{"compound": "cubic Laves phase ZrV2", "system": "scandium on the zirconium site, 1 in 8", "method": "PET-OMat-S (machine-learned potential)", "ΔE_sub [eV]": 0.7}
{"compound": "Mo2 S2 Se1 Te1", "space_group": "P3m1, #156", "system": "phosphorus on the tellurium site, 1 in 4", "method": "optB88-vdW", "remark": "doubtful: it includes the strain energy of another functional's geometry", "ΔE_sub [eV]": -0.2}
{"compound": "tiemannite (HgSe)", "system": "arsenic on the selenium site, 1 in 16", "method": "DFT-LDA", "remark": "doubtful: it includes the strain energy of another functional's geometry", "ΔE_sub [eV]": 1.0}
{"compound": "Mo1 Se2 Te2 W1", "space_group": "P3m1, #156", "system": "antimony on the selenium site (next to 3 Mo), 1 in 8", "method": "rVV10", "remark": "doubtful: it includes the strain energy of another functional's geometry", "ΔE_sub [eV]": 1.7}
{"compound": "GeSi9", "space_group": "Cm", "system": "P substituting for Si (site 6 of 9), 1 in 27", "method": "GGA-PBEsol", "remark": "doubtful: it includes the strain energy of another functional's geometry", "ΔE_sub [eV]": 0.1}
{"compound": "Cd1 In2 O4", "space_group": "I4_1/amd, #141", "system": "zirconium on the indium site, 1 in 8", "method": "PET-OMAD-S (machine-learned potential)", "ΔE_sub [eV]": -4.6}
{"compound": "Ag1 Na1 Sc2 Te4", "space_group": "P4/mmm, #123", "system": "iodine on the tellurium site (next to 2 Ag and 4 Sc), 1 in 16", "method": "r²SCAN", "ΔE_sub [eV]": 0.3}
{"compound": "Cu2 Ga1 O4 Sc1", "space_group": "P-3m1, #164", "system": "cadmium on the gallium site, 1 in 4", "method": "r²SCAN", "ΔE_sub [eV]": 2.4}
{"compound": "Pt2 Se6 Zr1", "space_group": "P-3m1, #164", "system": "iodine on the selenium site (site 2 of 3), 1 in 24", "method": "MACE-MPA-0 (machine-learned potential)", "remark": "doubtful: it includes the strain energy of another functional's geometry", "ΔE_sub [eV]": 0.4}
{"compound": "AgIn", "space_group": "P-6m2", "system": "Au substituting for Ag, 1 in 18", "method": "PET-OMat-S (machine-learned potential)", "ΔE_sub [eV]": -0.3}
{"compound": "Bi1 O3 Ru1", "space_group": "R3c, #161", "system": "lead on the bismuth site, 1 in 6", "method": "r²SCAN", "ΔE_sub [eV]": -0.3}
{"compound": "LiTi3S6", "space_group": "P-3m1", "system": "P substituting for S (site 2 of 3), 1 in 18", "method": "PBE+D3(BJ)", "ΔE_sub [eV]": 2.0}
{"compound": "Hg2SSe", "space_group": "P3m1", "system": "P substituting for Se (site 2 of 3), 1 in 9", "method": "PET-OMat-S (machine-learned potential)", "ΔE_sub [eV]": 1.1}
{"compound": "La2Zr2O7", "space_group": "Fd-3m", "system": "Cl substituting for O (next to 4 La), 1 in 28", "method": "revPBE", "remark": "doubtful: it includes the strain energy of another functional's geometry", "ΔE_sub [eV]": 6.4}
{"compound": "C2 N3 Zr5", "space_group": "R-3m, #166", "system": "sulfur on the carbon site, 1 in 8", "method": "DFT-LDA", "remark": "doubtful: it includes the strain energy of another functional's geometry", "ΔE_sub [eV]": -0.3}
{"compound": "GeSi3", "space_group": "Fmm2", "system": "As substituting for Ge, 1 in 8", "method": "GGA-PBEsol", "ΔE_sub [eV]": 0.3}
{"compound": "half-Heusler ScPtSb", "space_group": "F-43m, #216", "system": "calcium on the scandium site, 1 in 16", "method": "r²SCAN", "remark": "doubtful", "ΔE_sub [eV]": 0.7}
{"compound": "Ge2 Ni3 Pt1 Si2", "space_group": "Amm2, #38", "system": "cobalt on the nickel site (10-fold site), 1 in 12", "method": "r²SCAN", "remark": "doubtful: it includes the strain energy of another functional's geometry", "ΔE_sub [eV]": 0.1}
{"compound": "Cd3 Hg3 S1 Te5", "space_group": "Cm, #8", "system": "copper on the mercury site (site 1 of 3), 1 in 9", "method": "DFT-LDA", "remark": "doubtful: it includes the strain energy of another functional's geometry", "ΔE_sub [eV]": 0.5}
{"compound": "Ga2 Nb1 O8 Sb1", "space_group": "Cm, #8", "system": "tin on the gallium site (site 2 of 2), 1 in 8", "method": "GGA-PBEsol", "ΔE_sub [eV]": 1.5}
{"compound": "6H-ZnS", "system": "aluminum on the zinc site (site 2 of 3), 1 in 18", "method": "GGA-PBEsol", "ΔE_sub [eV]": 1.1}
{"compound": "Ge1 Se1 Th1", "space_group": "I4/mmm, #139", "system": "bismuth on the germanium site, 1 in 10", "method": "GGA-PBEsol", "ΔE_sub [eV]": 0.3}
{"compound": "Li2 Mg1", "space_group": "Cmcm, #63", "system": "lead on the magnesium site, 1 in 12", "method": "GGA-PBEsol", "remark": "doubtful: it includes the strain energy of another functional's geometry", "ΔE_sub [eV]": -1.2}
{"compound": "C2 Ge1 Si2 Sn1", "space_group": "I-4m2, #119", "system": "arsenic on the tin site, 1 in 5", "method": "AM05", "remark": "doubtful: it includes the strain energy of another functional's geometry", "ΔE_sub [eV]": 0.7}